Simulation summary

Formula & Symmetry & Theory & Remark & Formation energy [eV per atom] & experiment \\
\hline
AgPO3 & R3m & LDA & doubtful: it includes the strain energy of another functional's geometry & -1.39 & - \\
LaYAl2O6 & P4/mmm & RPBE & - & -3.04 & - \\
BiInTe & P3m1 & PBEsol & - & -0.08 & - \\
AsBrCaMn & Pmm2 & MACE-MPA-0 (machine-learned potential) & not the ground state & -0.77 & - \\
ZnAuGaO4 & R3m & PBEsol & - & -1.03 & - \\
O₂ScSe₂V & P6̄m2 & PBE+D3(BJ) & - & -1.25 & - \\
La₂CH & R3̄m & PBEsol & - & -0.33 & - \\
As₃Ga₂In₂Sb & R3m & SevenNet-l3i5 (machine-learned potential) & - & -0.21 & - \\
C15 CaAl2 & Fd-3m & vdW-DF-cx & - & -0.39 & formation enthalpy -100 kJ/mol \\
GeHf₂Si₃V₂ & Pm & SevenNet-l3i5 (machine-learned potential) & - & -0.50 & - \\
BiSe₄V & P6̄m2 & PBE+D3(BJ) & - & -0.23 & - \\
NbO₈SbSc₂ & Cm & r2SCAN & - & -2.91 & - \\
BaNb₃O₉Sr₂ & P3̄m1 & r2SCAN & - & -3.15 & - \\
BiLi₂S₄Y & C2/m & LAK & - & -1.49 & - \\
La2GaInO6 & R-3 & PBE & doubtful: it includes the strain energy of another functional's geometry & -2.51 & - \\
PbGe11 & P3m1 & r2SCAN & doubtful: it includes the strain energy of another functional's geometry & 0.10 & - \\